Computed values

Formula & Symmetry & System & Method & Remark & Result \\
\hline
molybdenum (Mo) & Im-3m, #229 & random distribution of interstitial nitrogen, 6.0 per 100 lattice sites & PBEsol & - & density of states at the Fermi level 0.68 states/(eV atom) \\
the reaction CH3C* → CH3* + C* on Ru(10-15) & - & - & rev-vdW-DF2 & not checked against measurements & reaction energy (each species adsorbed separately) -0.09 eV \\
dimerized Si(100)-(2×1) surface saturated with one H atom per dimer atom & - & reaction Si-H* + HfCpCl3 → Si-Cl* + HfH(C5H5)Cl2 (HfCpCl3 = trichloro(cyclopentadienyl)hafnium), 1.18 nm² cell & ωB97M-V//r²SCAN+rVV10 & r2SCAN+rVV10 missed its lab check on barriers & activation barrier (from the adsorbed state) 1.25 eV; transition-state energy (relative to the separated reactants) 0.64 eV \\
electron-impact fragmentation of SiF$_{2}$(OSiH$_{3}$) gas into the cation SiF(OSiH$_{3}$)⁺ and the atomic anion F⁻ & - & - & CCSD(T)//ωB97X-D3(BJ) & not checked against measurements & thermochemical threshold energy at 0 K 10.74 eV \\
amorphous InGaZnO$_{4}$ with 6.9 OH/nm² & - & tetrakis(dimethylamido)hafnium adsorbed on a full inhibitor layer of butanethiol (bound by BuSH + OH* → C4H9S* + H2O; 5.2 per nm²), less one molecule per cell,, 1.16 nm² cell, gas at 10 Pa & transition-state theory on optB88-vdW//r²SCAN+rVV10 & not checked against measurements; one patch of a glass that a learned potential made; the slab has a lower form; with estimated vibrations & log10 of the equilibrium fractional coverage by the intact molecule, ignoring reactions (250 °C) -7.4 \\
bare TiN(100) versus amorphous SiO2 with 4.1 OH per nm² & - & initial uptake of RuO4 after the inhibitor ethanol (100 Pa; a full layer wherever it stays), precursor at 10 Pa & transition-state theory on optB88-vdW//r²SCAN+rVV10 (no better than guessing on published processes) & r2SCAN+rVV10 missed its lab check on sticking probabilities; first steps on ideal surfaces, not a film's selectivity; one patch of a glass that a learned potential made; the limits are for a further step that takes 1 s or no time; the slab has a lower form; this approach missed its lab check on selectivity; uptake on TiN(100) is rough & lower limit of log10 of the uptake rate on TiN(100) over that on SiO2 (150 °C) 10.1; lower limit of log10 of the uptake rate on TiN(100) over that on SiO2 (250 °C) 9.0; lower limit of log10 of the uptake rate on TiN(100) over that on SiO2 (350 °C) 8.2; upper limit of log10 of the uptake rate on TiN(100) over that on SiO2 (150 °C) 22.2; upper limit of log10 of the uptake rate on TiN(100) over that on SiO2 (250 °C) 21.1; upper limit of log10 of the uptake rate on TiN(100) over that on SiO2 (350 °C) 20.3 \\
Pca2₁ HfO$_{2}$ with 6.25% Gd on cation sites, compensated by vacancies on 1.56% of O sites & - & (001) film at +2% biaxial strain, one quasi-random Hf30Gd2O63 cell & r²SCAN+rVV10 & not checked against measurements & lattice constant a 5.356 Å; lattice constant b 5.137 Å; lattice constant c 5.018 Å \\
Mg-doped Ir(111) with 0.25 ML Mg substituted in the surface layer & - & - & r²SCAN+rVV10 & the added element's arrangement is assumed & d-band centre of top-layer Ir relative to the Fermi level -2.08 eV \\
reaction between adsorbed CH and one oxygen adatom giving adsorbed OH and a carbon adatom on the (111) face of nickel & - & - & r²SCAN+rVV10//rev-vdW-DF2 & not checked against measurements & reaction energy (each species adsorbed separately) 0.46 eV \\
5-atom Al cluster on a θ-TaN(0001) slab whose next N plane is replaced entirely by NH & - & lowest form found, unreacted with the surface & r²SCAN+rVV10 & this method missed its lab check; the program warned about an electronic state; the slab's magnetism may be an artefact; an idealized termination & binding energy per atom against isolated adatoms (positive if bound) -0.62 eV; energy per atom relative to the bulk metal 0.36 eV; binding energy per atom against free atoms (positive if bound) 3.38 eV; energy to split into adsorbed clusters of 3 and 2 atoms -0.57 eV \\
bare C54-TiSi2(001) & - & reaction Hf(NMe2)4 → Hf(NMe2)3* + NMe2* (Hf(NMe2)4 = tetrakis(dimethylamido)hafnium) at a full inhibitor layer of pyridine (bound by pyridine → C5H4N* + H*; 3.8 per nm²), 1.57 nm² cell, gas at 10 Pa & transition-state theory on r²SCAN+rVV10 & not checked against measurements; an unconfirmed saddle; the inhibitors move aside, over an unknown barrier; the slab has a lower form; with estimated vibrations & log10 of the prefactor of the reaction from the adsorbed state in s⁻¹ (250 °C) 8.1; log10 of the rate constant of the reaction from the adsorbed state in s⁻¹ (250 °C) -18.1 \\
amorphous gallium zinc oxide with an atomic Ga:Zn ratio of 1:2 & - & Zn atom (bonded to 3 O; to 4 O without the defect; 1.98 Å from the defect) at an O vacancy (charge 0; the missing O was bonded to 1 Ga and 3 Zn; nearest metals Zn at 1.5 Å, Ga at 1.7 Å, Zn at 2.0 Å, Zn at 3.1 Å and Zn at 3.2 Å) & HSE06 on r²SCAN geometries & such values missed their lab check; a learned potential made the glass & quadrupole coupling C_Q of ⁶⁷Zn -37.0 MHz \\
amorphous Ga-Zn oxide (Ga:Zn = 1:1) & - & O atom (bonded to 2 Ga and 1 Zn at 1.85 to 1.95 Å) (the higher in coupling of 2 such), defect-free, quenched sample 1 & HSE06 on r²SCAN geometries & such values missed their lab check; a learned potential made the glass & quadrupole coupling C_Q of ¹⁷O 4.20 MHz \\
substitutional Ta at the Mo site 0.6 Å below the Si-terminated Mo$_{3}$Si(110) surface & - & - & rev-vdW-DF2 & - & height of Ta above the clean surface's top atoms -0.49 Å; displacement of Ta from the lattice site 0.08 Å; distance from Ta to the nearest Mo 2.57 Å; distance from Ta to the nearest Si 2.64 Å; Bader charge of Ta 0.87 e; largest displacement of a host atom 0.06 Å \\
the gas-phase dissociative ionization e⁻ + W(CO)5(NH3) → W(CO)4(NH3) + CO⁺ + 2 e⁻ & - & - & r²SCAN-D4//ωB97X-D3(BJ) & not checked against measurements & thermochemical threshold energy at 0 K 15.80 eV \\
CsC8 & P6/mmm & r2SCAN structure & HSE06 & - & product ρλ of resistivity and mean free path (constant mean free path, along a) 15.9 ×10⁻¹⁶ Ω m²; product ρλ of resistivity and mean free path (constant mean free path, along c) 188 ×10⁻¹⁶ Ω m²; product ρλ of resistivity and mean free path (constant mean free path, from the conductivity's mean over directions) 22.9 ×10⁻¹⁶ Ω m² \\
gaseous CClBrI & - & name: bromochloroiodomethyl radical & ωB97X-D3(BJ) & - & harmonic wavenumber (mode 1 of 6 in ascending order) 149 cm-1; harmonic wavenumber (mode 2 of 6 in ascending order) 193 cm-1; harmonic wavenumber (mode 3 of 6 in ascending order) 206 cm-1; harmonic wavenumber (mode 4 of 6 in ascending order) 346 cm-1; harmonic wavenumber (mode 5 of 6 in ascending order) 825 cm-1; harmonic wavenumber (mode 6 of 6 in ascending order) 913 cm-1 \\
clean (100) facet of TiN & - & ordered monolayer of the thiol C8H18S (R-SH → RS* + ½ H2, R = octyl), 3.2 molecules per nm², 2 per cell & BEEF-vdW on rev-vdW-DF2 geometries & not checked against measurements & reaction energy per molecule (from the uncoated surface and the gas, negative if favourable) -1.40 eV; work function of the uncoated surface 3.15 eV \\
GaBr$_{2}$⁻ formation by electron attachment to gas-phase GaBr$_{3}$ with loss of a neutral bromine atom & - & - & r²SCAN-D4//ωB97X-D3(BJ) & not checked against measurements & thermochemical threshold energy at 0 K 0.47 eV \\
polar orthorhombic (Pca21) Hf0.5Zr0.5O2 with Ga on 6.25% of the cation sites, Sc on 6.25% of the cation sites and compensating vacancies on 3.12% of the O sites & - & stress-free, one quasi-random Hf14Zr14Ga2Sc2O62 cell, uniform polarization reversal through the tetragonal structure & r²SCAN+rVV10 & not checked against measurements; a more distorted form of the stress-free polar phase is lower; includes an atom's hop to another site & switching barrier 41.3 meV per formula unit; energy of the reversed state relative to the start, with the dopants left in place 29.8 meV per formula unit; spontaneous polarization (half the charge switched along c) 44.1 μC/cm² \\
D1a WNi$_{4}$ & - & r2SCAN structure & HSE06 + Boltzmann transport with a constant mean free path & the same calculation in r2SCAN missed its lab check & apparent carrier density from the size of the mean Hall coefficient at 295 K 9.70 ×10²² cm⁻³; Hall mobility at 295 K per nm of mean free path 0.541 cm²/(V s) \\
gaseous Ru(CO)4(thf) & - & thf: tetrahydrofuran & ωB97M-V//PBE0-D3(BJ) & - & ground-state spin multiplicity 1 \\
HfO$_{2}$:(Y,Ta) in the polar Pca2₁ phase, on 3.12% and 3.12% of cation sites respectively & - & stress-free, one quasi-random Hf30YTaO64 cell, uniform polarization reversal with oxygen crossing the cation planes, through Pbcm & HSE06 on r²SCAN+rVV10 geometries & not checked against measurements & switching barrier 195.1 meV per formula unit \\
F adatom on Si-terminated NbSi$_{2}$(10-12) & - & - & detailed balance with unit sticking on r²SCAN+rVV10//rev-vdW-DF2 & the same calculation in rev-vdW-DF2 missed its lab check on binding energies & log10 of the desorption rate constant in s⁻¹ (200 °C) -38.8; log10 of the desorption rate constant in s⁻¹ (300 °C) -29.5; log10 of the desorption rate constant in s⁻¹ (400 °C) -22.9 \\
an antiparallel bilayer of WSi2N4 on MoSi2N4 with its upper layer shifted 5/6 of the cell's long diagonal from AbBcBbA AcCbCcA stacking & - & sites lettered from the bottom, anions in capitals, strained to a common lattice, AbBcBbA BaAcAaB is at 1/3 & r²SCAN+rVV10 & not checked against measurements & energy relative to AbBcBbA BaAcAaB stacking 60.34 meV per unit cell; interlayer spacing between the facing atomic planes 3.274 Å; electrostatic potential step (vacuum above minus below) 1.2 mV \\
electron-induced heterolytic dissociation Sn(GeH$_{3}$)Cl$_{3}$ → SnCl$_{3}$⁻ + GeH$_{3}$⁺ in the gas phase & - & - & r²SCAN-D4//ωB97X-D3(BJ) & not checked against measurements & thermochemical threshold energy at 0 K 6.65 eV \\
amorphous indium gallium oxide with an atomic In:Ga ratio of 1:5 & - & In atom (bonded to 6 O; 3.70 Å from the defect) at an O vacancy holding one H (charge -1; as H on metal; the missing O was bonded to 3 Ga; nearest metals Ga at 1.6 Å, In at 1.8 Å, Ga at 2.1 Å, Ga at 3.1 Å and Ga at 3.4 Å) & r2SCAN & not checked against measurements; a learned potential made the glass; metals trap two of the electrons, and in HSE06 such forms are almost never as stable as charge +1; without the cell's charged background, about 0.2 eV higher per unit of positive charge; with the core hole its sign may differ & initial-state In 1s binding-energy shift (relative to its element's mean in the defect-free film) -0.47 eV; initial-state In 1s binding-energy shift (relative to the same atom without the defect) 0.11 eV \\
splitting of surface-bound NO into surface-bound N and O atoms on (10-11)-oriented, Si-terminated hexagonal MoSi$_{2}$ & - & - & rev-vdW-DF2 & - & N-O distance in the transition state (breaking bond) 1.80 Å; magnitude of the transition state's imaginary frequency (rigid slab) 390 cm-1; net Bader charge on the adsorbate in the transition state -2.49 e; zero-point correction to the forward barrier -0.03 eV \\
gas-phase ion-pair formation e⁻ + HfCp2Cl → HfCpCl⁺ + Cp⁻ + e⁻ & - & - & B2GP-PLYP-D3(BJ)//ωB97X-D3(BJ) & not checked against measurements & thermochemical threshold energy at 0 K 9.38 eV \\
gaseous Co(tmeda)⁻ & - & triplet, in loosely held pieces, anion of: (tetramethylethylenediamine)cobalt & ωB97X-D3(BJ) & - & shortest Co-N distance 4.631 Å \\
zinc-blende SiGe & F-43m & interstitial Zn, an ordered alloy, in the lowest form on its migration path & PBEsol & a rival form or path lies close; not checked against measurements & relaxation volume (charge +2, Fermi level at the valence band top) 13.7 Å³; relaxation volume (charge +2, Fermi level at the conduction band bottom) 7.5 Å³ \\
wurtzite AlN with Ga on 83.3% of the cation sites & - & stress-free, one quasi-random Ga40Al8N48 cell & r²SCAN+rVV10 & this method missed its lab check & optical permittivity perpendicular to c 5.15; optical permittivity along c 5.31 \\